DFT results

Formula & System & Theory & Indium Bader net charge at a total defect charge of +1 [e] & Indium Bader net charge at a total defect charge of 0 [e] & Indium Bader net charge at a total defect charge of -1 [e] & Indium Bader net charge at a total defect charge of -2 [e] \\
\hline
h-BN & In atom occupying a B lattice site (InB) & r2SCAN+rVV10 & 1.71 & 1.68 & 1.18 & 0.85 \\